Computed values

When HfP2O6F2 in No. 164 is calculated with SevenNet-0+D3(BJ) (machine-learned potential), the atomic volume is 13.4 Å³ per atom.
When LaBiO3 in P21/c is calculated with MACE-MPA-0 (machine-learned potential), the atomic volume is 18.2 Å³ per atom.
When Au5MgSr in No. 119 is calculated with PET-OMAD-S (machine-learned potential), the atomic volume is 19.5 Å³ per atom.
We ran PET-OMat-S (machine-learned potential) on NiDySb2 in No. 129 and found that its atomic volume is 22.2 Å³ per atom.